Q: What does r2SCAN+rVV10 give for tetragonal Ba7BiSb2O2 (I4/mmm)?
A: The colour CIELAB (L*) is 63, the colour CIELAB (a*) is -5, the colour CIELAB (b*) is -2 and the colour CIELAB (C*) is 5.

Task: estimate the r2SCAN shifted to the HSE06 gap result for monoclinic Gd5O4(TeO3)2Br3 (C2/m).
Answer: refractive index at long wavelengths 2.04, electronic permittivity 4.17, refractive index at 589 nm 2.10, birefringence at long wavelengths 0.086, birefringence at 589 nm 0.096 and Abbe number 27

Q: What does r²SCAN give for Mn2FeAl (Pmmm)?
A: The interband ε2 (0.5 eV) is 78, the interband ε2 (0.75 eV) is 54, the interband ε2 (1 eV) is 39, the interband ε2 (1.25 eV) is 36, the interband ε2 (1.5 eV) is 35 and the interband ε2 (2 eV) is 22.

Task: estimate the r2SCAN+SOC result for tetragonal RbAg2VO4 (I-42m).
Answer: valence spin splitting 0.00 meV and conduction spin splitting 0.00 meV

Task: estimate the r2SCAN+rVV10 result for rhombohedral Zr3TaTe8 (R-3m).
Answer: mean Bader basin volume (Zr) 14.9 Å³, mean Bader basin volume (Ta) 16.2 Å³ and mean Bader basin volume (Te) 38.5 Å³

Task: estimate the r²SCAN result for orthorhombic Y6Zn5Si (Cmmm).
Answer: mean Bader charge (Y) 1.48 e, mean Bader charge (Zn) -1.37 e and mean Bader charge (Si) -2.05 e

Q: What does r2SCAN+rVV10 give for PaOI (R-3m)?
A: The electron effective mass is 4.50 m_e.

Task: estimate the r2SCAN+rVV10 result for monoclinic Rb2TcI4Cl2 (C2/m).
Answer: largest spin moment within a sphere 2.08 μB

Q: What does r2SCAN+U give for monoclinic Mg2Fe7O12 (C2/c)?
A: The electron effective mass is 8.30 m_e.

Task: estimate the r2SCAN+rVV10 result for monoclinic Sr4Ge2Bi5 (P2/m).
Answer: wavelength (dip in reflectance) 720 nm and reflectance (dip in reflectance) 47 %

Task: estimate the r2SCAN+rVV10 result for tetragonal Cs4PuO5 (I4).
Answer: hole mass (along c) 26 m_e

Q: What does r2SCAN+rVV10 shifted to the HSE06 gap give for monoclinic Ba2MgIn2P4 (C2/m)?
A: The refractive index at 589 nm (along b) is 3.51, the refractive index at 589 nm (at 25° from c) is 3.53 and the refractive index at 589 nm (at 43° from a) is 3.76.